DFT results

the reaction Sc(Me-amd)2* → Sc(CH3NC(CH3)NCH2)(Me-amd)* + H* on Sc/Si-terminated ScSi(010) (axes c < a < b), Me-amd: N,N'-dimethylacetamidinate; optB88-vdW//rev-vdW-DF2 (remark: the same calculation in rev-vdW-DF2 missed its lab check); forward activation barrier from the adsorbed reactant: 1.00 eV
reaction Pt(CH3)(Cp)* → Pt(CH3)* + (Cp)* on Pt(111); optB88-vdW//rev-vdW-DF2 (remark: the same calculation in rev-vdW-DF2 missed its lab check; an adsorbate's ring lies on the surface, and has nearly left its metal; the saddle has no imaginary mode on a rigid slab); forward activation barrier from the adsorbed reactant: 0.33 eV
bare α-Al₂O₃ surface with (0001) orientation, reaction SiH3* → SiH2* + H* (further dissociation; following SiH3(NiPr2) → SiH3* + NiPr2*; the grafted Si is bonded to one O of the surface), surface supercell of 1.37 nm²; RPBE//r²SCAN+rVV10 (remark: not checked against measurements); E_act: 0.31 eV; barrier for the reverse reaction: 0.65 eV
GeH(OH)₂-GeH₃ germanium cluster model with its Ge-Ge bond oxidized by H₂O₂ and HF in aqueous solution, multi-step oxidation pathway, 3 extra explicit waters, 1 mol L⁻¹ pre-associated etchant; LC-ωPBE-D3(BJ)/SMD//B3LYP-D4 (remark: this method missed its lab check); free energy of the pre-reaction complex with respect to the isolated reactants at 25 °C: 20.2 kJ/mol; ΔG at 25 °C from the separated reactants to the first transition state (Ge–O bond formation with hydrogen transfer): 115.2 kJ/mol; ΔG for forming the first intermediate, an adduct, from the separate reactants at 25 °C: 45.3 kJ/mol; relative free energy of TS2 at 25 °C (Ge-F bond formation, separated reactants taken as zero): 100.1 kJ/mol; G(INT2, adduct) − G(separated reactants) at 25 °C: 85.6 kJ/mol; Gibbs energy of the third transition state relative to the separated reactants (Ge-O forms, Ge-Ge breaks, O-O breaks and 2 H transfers, 25 °C): 146.6 kJ/mol
non-crystalline HfF₄, reaction Hf(Me2amd)3* + F* → Hf vacancy + HfF(Me2amd)3(g) (Me2amd = N,N'-dimethylacetamidinate) at a top Hf atom (originally bonded to 6 F), cell area 1.39 nm²; RPBE//r²SCAN+rVV10 (remark: not checked against measurements; a state may be metastable; one site of one small amorphous model); ΔE_des of the etch product: -0.19 eV
Zn replacing Al near the interface of an amorphous Al₂O₃ layer on amorphous InGaZnO₄, interface 2, depth 2.0 Å into a-Al₂O₃, 4 oxygen neighbors; HSE06 (remark: one site in one model); spin-only total magnetic moment of the supercell, charge state +1: 0.00 μ_B; d(Zn–O), shortest bond of the Zn atom, q = +1: 1.843 Å; IAO charge of the Zn atom, charge state +1: 1.55 e
Ir(cyclo[C(CH2CH2)CHCHCHCH])(cod) adsorbed on Ir(100), cod: 1,5-cyclooctadiene; rev-vdW-DF2 (remark: an adsorbate's ring lies on the surface, and has nearly left its metal); net adsorbate charge (Bader partitioning of the electron density): 0.04 e; adsorption-induced work function change at a coverage of one adsorbate per 1.86 nm²: -1.33 eV; top harmonic vibrational frequency of the adsorbed species: 3097 1/cm
α-cristobalite SiO2(101) with 4.9 single silanols per nm², O atom (in C3H9O4Si; bonded to O and C; accepting an H bond from O) of the adsorbed product of the step O-SiMe2(OMe)* + O3 → O-SiMe(OMe)(OOOMe)* (earlier: SiMe2(OMe)2 binds at O-H and loses OMe as MeOH), coverage 0.61 per nm²; HSE06 ΔSCF on r²SCAN+rVV10 geometries (remark: not checked against measurements; the product may have lower forms); O 1s core-level shift (CLS) from O bonded to O in the free O₃ molecule: -1.74 eV